DFT results

InAl5 (space group P2/m), -1.2% uniaxial strain along [001] by PBE -> volume per atom 18.2 Å³ per atom
monoclinic TaW3S2Se6 (space group Pm) by PBEsol -> theoretical energy gap 0.00 eV
monoclinic GeSi3O8 (space group C2/m) by LDA (VWN) -> hole effective mass mh* harmonically averaged over directions 1.193 m_e
SnSSe, 2D sheet by PBE (remark: doubtful) -> EA 5.10 eV
monoclinic TiGeSi (space group C2/c) by r2SCAN -> average DOS within approximately ±0.2 eV of the Fermi level 0.336 states/eV per atom
monoclinic Sr2ZrRuO6 (space group C2/m), +3% [100] uniaxial strain by RPBE -> net spin moment 0.20 μB/atom
Co3Cu (space group P4/mmm) by LDA (remark: doubtful: it includes the strain energy of another functional's geometry) -> ΔHf 0.11 eV/atom
B3NPAs (space group P3m1) by PET-OMAD-S (machine-learned potential) -> volume per atom 10.4 Å³ per atom
antiperovskite Co4N, moments aligned ferromagnetically by r2SCAN -> net spin moment 1.33 μB/atom
trigonal InGaP2 (space group P3m1), (0001) in-plane biaxial strain of +1.6%, no out-of-plane cell relaxation by PBE+D3 -> theoretical lowest direct band-gap energy E_dir 0.383 eV; vs lab value: unstrained Ga0.5In0.5P (alloy, F-43m): band gap = 1.92 eV (298 K, totally disordered alloy, near 1:1 Ga:In)
MgCdTe2 (space group R3m) by SCAN -> theoretical energy gap 1.59 eV
cubic AgS (space group F-43m) by PBEsol (remark: without LO-TO splitting) -> maximum zone-center phonon frequency (no LO-TO splitting) 216 cm^-1